DFT results

Compound, Symmetry, Theory, Vacuum work function [eV]
orthorhombic intermetallic Y2FeCo2(010) slab, Cmce, r²SCAN, 2.90